Calculated properties

With MVS, we obtain for AgHgF6 (space group P-1) a density of states within about 0.4 eV of the Fermi energy of 0.256 states/eV per atom.
With PBEsol, we obtain for Pt substituting for In in delafossite CuInO2 (space group R-3m) (1 in 7) a ΔE<sub>sub</sub> of 3.57 eV.
With PBEsol, we obtain for FeCo<sub>3</sub>Ni (space group R3m, no. 160) a cell length a of 2.456 Å and a lattice parameter c of 30.26 Å.
Calculations on Ta<sub>4</sub>Se<sub>7</sub>S (space group Pm, no. 6) with PET-MAD-S 1.6 (machine-learned potential) (remark: doubtful: it includes the strain energy of another functional's geometry) yield a mixing energy relative to TaSe<sub>2</sub> and TaS<sub>2</sub> in the R3m structure of 1.460 meV/atom.
With PBEsol, we obtain for a neutral Ta-on-Na antisite defect in NaBi<sub>2</sub>TaO<sub>6</sub> (space group R3, no. 146) (40 atoms per supercell, pure elements as reference) an E<sub>f</sub> of 1.96 eV.
Calculations on a neutral Cd-on-Zn antisite defect (site 1 of 4) in Cd<sub>3</sub>Zn<sub>5</sub>Te<sub>8</sub> (space group Pmm2, no. 25) (32 atoms per supercell, pure elements as reference) with r2SCAN+rVV10 yield an E<sub>f</sub> of 0.07 eV.
Calculations on a neutral vacant N site (site 3 of 3) in Mg<sub>2</sub>MnGaN<sub>4</sub> (space group Pmn2<sub>1</sub>, no. 31) (32-atom supercell) with r2SCAN+rVV10 yield a net spin magnetisation per cell of 9 Bohr magnetons and a largest local spin magnetic moment μ<sub>spin</sub> of 2.327 Bohr magnetons.
With r2SCAN, we obtain for the (11-20) surface of K2Hg2AsSb (space group P3m1) (9.3 Å film) a mean distance to the closest neighbouring atom of 2.837 Å, a z<sub>max</sub> − z<sub>min</sub> of the slab's atomic positions of 7.976 Å and a shortest interatomic distance of 2.495 Å.
Calculations on the neutral O interstitial in Cd<sub>6</sub>Se<sub>5</sub>Te (space group Pmm2, no. 25) (24 atoms per supercell, pure elements as reference) with r2SCAN yield an E<sub>f</sub> of 0.04 eV.
With PBEsol, we obtain for NbRu<sub>2</sub>Fe (space group P4/mmm, no. 123) a total magnetic moment per atom of 1.03 μ_B/atom.
With r2SCAN, we obtain for a (100) slab of Mg<sub>2</sub>PtAg<sub>3</sub>O<sub>6</sub> (space group C2/m, no. 12) (7.6 Å thick film) a mean distance to the closest neighbouring atom of 1.996 Å, a z<sub>max</sub> − z<sub>min</sub> of the slab's atomic positions of 6.152 Å and a shortest interatomic distance of 1.940 Å.
Calculations on NbRu3 (space group P63/mmc) with rVV10 (remark: doubtful: it includes the strain energy of another functional's geometry) yield an E<sub>f</sub> of -0.08 eV/atom.